1. Co3RuNb2 (R-3m), biaxially strained by -1.5% in the (0001) plane: GGA-PBEsol N(E) within ~0.2 eV of E_F 1.460 states/eV per atom, strain energy 8.783 meV per atom, mean biaxial stress (tension positive) -7.297 GPa
2. Pt2Cu3Al5 (P4/mmm), +3.6% uniaxial strain along [110]: HSE12s N(E) within ~0.2 eV of E_F 0.214 states/eV per atom
3. CrCs2F2I4 (I4/mmm): BEEF-vdW N(E) within ~0.2 eV of E_F 1.087 states/eV per atom, spin polarization near E_F 65.19 %, largest single-site spin moment (m_max) 2.558 μB
4. CuRh4Sc5 (P4/mmm): optPBE-vdW N(E) within ~0.2 eV of E_F 0.455 states/eV per atom
5. Ge2SiC (R-3m), at a pressure of 1.5 GPa: MS0 N(E) within ~0.2 eV of E_F 0.159 states/eV per atom
6. MgAu2Gd (Fm-3m): LDA+U N(E) within ~0.2 eV of E_F 0.602 states/eV per atom, Fermi-surface average of v_F 6.638 10⁵ m/s, spin polarization near E_F 2.90 %, largest single-site spin moment (m_max) 6.938 μB
7. NiCoSi2 (Pmc2_1), (001) plane strained biaxially by +1%, remaining dimensions unchanged: GGA-PBEsol N(E) within ~0.2 eV of E_F 0.343 states/eV per atom, strain energy 2.949 meV per atom, mean biaxial stress (tension positive) 4.035 GPa
8. Ru2LaBaO6 (P4/mmm): GGA-PBEsol N(E) within ~0.2 eV of E_F 0.669 states/eV per atom, spin polarization near E_F -12.53 %, largest single-site spin moment (m_max) 0.682 μB
9. FeBr4 (I-42m): r²SCAN+D3(BJ) N(E) within ~0.2 eV of E_F 0.831 states/eV per atom, spin polarization near E_F 95.98 %, isotropic shear modulus μ (Hill approximation) 3.00 GPa, Young's modulus E in the Hill approximation 8.32 GPa, c11 15.02 GPa, c12 9.00 GPa
10. GaIn8Si (P1): AM05 N(E) within ~0.2 eV of E_F 0.433 states/eV per atom
11. Cu3BaSi (P4/nmm): GGA-PBEsol N(E) within ~0.2 eV of E_F 0.521 states/eV per atom
12. ordered Sn0.5Ge0.5As (I-42d): GGA-PBEsol N(E) within ~0.2 eV of E_F 0.320 states/eV per atom
13. Al4NiPtRu2 (P4mm): r²SCAN+rVV10 N(E) within ~0.2 eV of E_F 0.367 states/eV per atom
14. Sc5P4S (I4/mmm), at 3 GPa: LDA N(E) within ~0.2 eV of E_F 0.206 states/eV per atom
15. In2Pu (Fd-3m): GGA-PBEsol (remark: doubtful: the average over energy may be far from the value at the Fermi level itself, and can even change the other way) N(E) within ~0.2 eV of E_F 2.446 states/eV per atom
16. VTi2ZrC4 (C2/m): revTPSS N(E) within ~0.2 eV of E_F 0.287 states/eV per atom